DFT results

LuSi2NbO8 (I-4m2), substitutional Ga impurity at the Si site (site 1 of 2), 1 in 6 | r²SCAN (remark: doubtful: it includes the strain energy of another functional's geometry) | substitution energy E_sub: 6.32 eV
rock-salt LiCl (Fm-3m), Pt substituting for Li, 1 in 16 | LDA (remark: doubtful: it includes the strain energy of another functional's geometry) | substitution energy E_sub: 5.84 eV
SnTiS4 (P-3m1), substitutional Bi impurity at the S site (next to 3 Ti), under -1.2% of biaxial strain in the (0001) plane, 1 in 16 | LDA | substitution energy E_sub: 2.18 eV
HfSiC2 (P3m1), substitutional P impurity at the C site (next to 1 Hf and 3 Si), 1 in 18 | r²SCAN | substitution energy E_sub: -0.74 eV
NbTi2N3 (I4/mmm), substitutional Ta impurity at the Nb site, 1 in 5 | GGA-PBEsol | substitution energy E_sub: 0.04 eV
Mg5Se2Te3 (C2/m), Mn substituting for Mg (site 3 of 3), 1 in 15 | WC (remark: doubtful: it includes the strain energy of another functional's geometry) | substitution energy E_sub: 1.91 eV
YNi5 (P6/mmm), Ca substituting for Y, 1 in 6 | GGA-PBE | substitution energy E_sub: 1.28 eV
CuP2 (P2_1/c), substitutional Ag impurity at the Cu site, 1 in 8 | LDA (remark: doubtful: it includes the strain energy of another functional's geometry) | substitution energy E_sub: 0.57 eV
Zr2NbMoC4 (P-1), N substituting for C (next to 2 Mo, 1 Nb and 3 Zr), 1 in 16 | PET-OMAD-S (machine-learned potential) | substitution energy E_sub: -1.69 eV
rock-salt TiC (Fm-3m), Hf substituting for Ti, 1 in 16 | GGA-PBEsol | substitution energy E_sub: 0.28 eV
CuPt-type GaInP2, substitutional Si impurity at the P site (next to 1 P), 1 in 14 | GGA-PBEsol | substitution energy E_sub: 1.13 eV
GeSi6 (P1), substitutional Sn impurity at the Ge site (site 1 of 2), 1 in 4 | GGA-PBEsol | substitution energy E_sub: 0.43 eV
hcp Li, substitutional Zn, 1 in 36 | revPBE (remark: doubtful: it includes the strain energy of another functional's geometry) | substitution energy E_sub: -0.42 eV
As4P (Cm), substitutional Ge impurity at the As site (site 3 of 8), 1 in 24 | PBE+D3(BJ) | substitution energy E_sub: 0.04 eV
Ga2SeS (P-6m2), Si substituting for Ga (next to 1 Ga and 3 S), 1 in 16 | PBE+D3(BJ) | substitution energy E_sub: 1.67 eV
WSiC2 (P3m1), substitutional Cr impurity at the W site (site 1 of 2), 1 in 8 | vdW-DF-cx (remark: doubtful: it includes the strain energy of another functional's geometry) | substitution energy E_sub: -0.15 eV
Cu5Ca (P6/mmm), substitutional Zr impurity at the Ca site, 1 in 6 | GGA-PBEsol | substitution energy E_sub: 0.50 eV
CuAl2 (P-3m1), substitutional Ag impurity at the Cu site, 1 in 9 | GGA-PBEsol | substitution energy E_sub: 0.23 eV
RuB2 (Pmmn), Pd substituting for Ru, 1 in 16 | optB88-vdW (remark: doubtful: it includes the strain energy of another functional's geometry) | substitution energy E_sub: 2.25 eV
NbHfCN (P3m1), substitutional H impurity at the N site, 1 in 9 | GGA-PBEsol | substitution energy E_sub: 2.44 eV
AlN (F-43m), Mg substituting for Al, 1 in 16 | PBE+D3(BJ) (remark: doubtful: it includes the strain energy of another functional's geometry) | substitution energy E_sub: 3.36 eV
ZrHf3O8 (I-42m), substitutional Ti impurity at the Hf site (site 1 of 2), 1 in 6 | MACE-MPA-0 (machine-learned potential) | substitution energy E_sub: 1.64 eV
MoP (P3m1), substitutional S impurity at the P site, under -0.8% of biaxial strain in the (0001) plane, 1 in 18 | GGA-PBE | substitution energy E_sub: 0.64 eV
Mo3B2 (P4/mbm), Ga substituting for B, 1 in 12 | GGA-PBE | substitution energy E_sub: 2.13 eV
Co4NbTi (F-43m), substitutional W impurity at the Nb site, 1 in 4 | LAK (remark: doubtful: it includes the strain energy of another functional's geometry) | substitution energy E_sub: 0.36 eV
Li4NF (I41/a), C substituting for N, 1 in 8 | MACE-MPA-0 (machine-learned potential) | substitution energy E_sub: 2.75 eV
cubic GaP, substitutional Si impurity at the P site, 1 in 16 | PET-OMat-S (machine-learned potential) | substitution energy E_sub: 1.50 eV
delafossite AgLuO2, substitutional Mn impurity at the Ag site, 1 in 7 | GGA-PBEsol (remark: doubtful) | substitution energy E_sub: -0.28 eV
Sn2Se3S, Al substituting for Sn (next to 6 Se) in a sheet, 1 in 12 | PET-OMat-S (machine-learned potential) | substitution energy E_sub: -0.74 eV
rutile IrO2, substitutional Al impurity at the Ir site, 1 in 8 | PW91 (remark: doubtful: it includes the strain energy of another functional's geometry) | substitution energy E_sub: -5.38 eV
β-BiI, substitutional S impurity at the I site (site 2 of 2), 1 in 12 | LDA (remark: doubtful: it includes the strain energy of another functional's geometry) | substitution energy E_sub: 1.04 eV
cooperite (PtS), substitutional P impurity at the S site, under -1% of biaxial strain in the (001) plane, 1 in 16 | SevenNet-l3i5 (machine-learned potential) | substitution energy E_sub: -0.01 eV